Computed values

According to spin-polarised G0W0@r²SCAN (with PBE+U's spin-orbit coupling added), MnSr2O4 in I4/mmm (start: r²SCAN) has a band gap by G0W0 from r2SCAN with spin-orbit coupling of 2.56 eV, a splitting of the conduction edge between the spins by G0W0 from r2SCAN with spin-orbit coupling of 0.00 eV and a margin from the conduction edge up to the lowest empty d level by G0W0 from r2SCAN with spin-orbit coupling of 0.00 eV.